Computed values

A C-on-N substitution (C_N) in β-Si₃N₄ (N site surrounded by 3 Si atoms averaging 1.73 Å away, m_tot(q = +1) = 0 μB, m_tot(q = 0) = 1 μB) was studied in r2SCAN + one-dimensional multiphonon theory with HSE06 coupling (remark: a lower electronic state was found; one vibration describes it poorly; such values missed their lab check badly, and real capture can be far faster), where its hole-capture cross section of the 0 charge state at 300 K, direct multiphonon process equals 6.7e-17 cm². A Ga atom (with a share of the trapped electrons; neighbours O at 1.89, 1.97 and 2.01 Å; nearest metal Zn at 2.45 Å; 1.55 Å from the defect) at an O vacancy (charge 0; the missing O was bonded to 1 Ga and 3 Zn; nearest metals Zn at 1.5 Å, Ga at 1.6 Å, Zn at 2.2 Å, Zn at 2.6 Å and Zn at 2.8 Å) in amorphous In-Ga-Zn oxide (In:Ga:Zn = 1:1:4) was studied in r2SCAN meta-GGA (remark: a learned potential made the glass; includes a lasting rearrangement of the glass), where its excess s-electron population in the atomic sphere over that of the same atom in the absence of the defect equals 0.14. Within scalar-relativistic Hartree-Fock, an isolated pair of neutral Br and Kr atoms (lowest electronic state found, head-on collision, by centre-of-mass energy) (remark: not checked against measurements) is found to have an internuclear separation at closest approach for E = 1 eV of 2.577 Å, an internuclear separation at closest approach for E = 3 eV of 2.218 Å, an internuclear separation at closest approach for E = 10 eV of 1.834 Å, an internuclear separation at closest approach for E = 30 eV of 1.479 Å, an internuclear separation at closest approach for E = 100 eV of 1.145 Å and an internuclear separation at closest approach for E = 300 eV of 0.862 Å. An O atom (of a hydroxyl; neighbours In at 2.13 Å (which has 5 O), In at 2.19 Å (6 O); H at 0.979 Å; 0.98 Å from the defect) at interstitial H (charge +1; as a hydroxyl; nearest metals Zn at 2.3 Å, In at 2.5 Å, In at 2.6 Å, Ga at 2.8 Å and Zn at 3.0 Å) in non-crystalline InGaZnO₄ (broadening width 1 eV, energies corrected to reproduce the experimental peak in ZnO) was studied in LAK with a full core hole on r2SCAN geometries (remark: such values missed their lab check; a learned potential made the glass), where its photon energy at which the O K-edge absorption cross section first reaches 0.25 Mb equals 533.32 eV, its O K-edge XAS centroid (528–548 eV) equals 539.02 eV, its location of the 1st of 2 maxima in the O K-edge absorption cross-section equals 535.6 eV and its energy of the 2nd of 2 peaks in the O K-edge XANES equals 540.0 eV. the (100) face of molybdenum with one tin atom incorporated substitutionally in its first atomic layer was studied in rev-vdW-DF2 (remark: this method missed its lab check on pure metals), where its substitutional defect formation energy with chemical potentials from solid α-Sn and solid Mo equals -1.99 eV and its energy of the impurity at this site relative to the same kind of site 4.6 Å deep (negative means more stable here) equals -3.04 eV. tetragonal P42/nmc HfO₂ with Lu and Nb substituting 6.25% and 6.25% of the cations, respectively (zero external stress, random alloy modelled by one Hf₂₈Lu₂Nb₂O₆₄ SQS) was studied in r2SCAN meta-GGA (remark: the same calculation in r2SCAN+rVV10 missed its lab check; the tetragonal cell is distorted, and is tetragonal only on average; the cell is held, and may deform if free; functionals disagree widely), where its mean static relative permittivity at constant strain equals 67.5, its smallest principal value of εr^S (static) equals 21.3, its middle eigenvalue of the static dielectric tensor at fixed strain equals 52.6 and its largest principal static dielectric constant at fixed strain equals 128.7. Within PBE0-D3(BJ)//ωB97X-D3(BJ), dissociative electron attachment to gas-phase V(SiH₃)Cl₃ forming SiH₃⁻ and VCl₃ (remark: not checked against measurements) is found to have a thermochemical onset at 0 K of 0.03 eV. Within r2SCAN+rVV10//rev-vdW-DF2, H loss from cyclo[C(CH₂)CHCHCHCH]* to the surface, giving cyclo[C(CH)CHCHCHCH]* + H*, on Ir(211) (remark: not checked against measurements) is found to have a reaction energy with each species adsorbed separately of 0.05 eV. Within ωB97X-D3(BJ), gaseous FeOCl2⁺ (sextet, rearranged, cation of: dichlorooxoiron) is found to have a vibrational wavenumber in the harmonic approximation (mode 1 out of 6, lowest first) of 27 cm-1, a vibrational wavenumber in the harmonic approximation (mode 2 out of 6, lowest first) of 83 cm-1, a vibrational wavenumber in the harmonic approximation (mode 3 out of 6, lowest first) of 203 cm-1, a vibrational wavenumber in the harmonic approximation (mode 4 out of 6, lowest first) of 490 cm-1, a vibrational wavenumber in the harmonic approximation (mode 5 out of 6, lowest first) of 656 cm-1 and a vibrational wavenumber in the harmonic approximation (mode 6 out of 6, lowest first) of 771 cm-1. the reaction Ta((CH3)3CN)(CH3NCH2)(N(CH3)2)2* → Ta((CH3)3CN)(N(CH3)2)2* + CH3NCH2* on Si-terminated TaSi2(10-12) was studied in harmonic transition-state theory on r2SCAN+rVV10//rev-vdW-DF2 (remark: the same calculation in rev-vdW-DF2 missed its lab check on barriers), where its log10 k_fwd (s⁻¹) at 200 °C equals 3.1, its log10 k_fwd (s⁻¹) at 300 °C equals 4.8, its log10 k_fwd (s⁻¹) at 400 °C equals 5.9 and its log10 kb (s⁻¹ per site, unit coverages) at 300 °C equals -5.8. one Zn atom on free-standing monolayer 1H-WS2 with two neighbouring empty S columns was studied in r2SCAN+rVV10 (remark: this method missed its lab check), where its depth of the deepest binding site below the free-atom energy (positive if bound) equals 1.08 eV, its energy of the transition state for crossing the sheet, with the free atom as zero equals 0.79 eV, its energy relative to bulk Zn at its deepest site equals 0.61 eV, its energy change on moving one Zn atom from the bulk to the transition state for crossing the sheet equals 2.47 eV, its energy of the most strongly bound site measured from the adatom state on the pristine sheet equals -0.91 eV and its energy relative to an adatom on the pristine sheet at the transition state for passing through equals 0.96 eV. Within CCSD(T)//ωB97X-D3(BJ), the gas-phase dissociation V(OH)4 → V(OH)3 + OH (remark: not checked against measurements; some of this molecule's thresholds have a large triples correction) is found to have a bond cleavage energy at 0 K of 4.04 eV.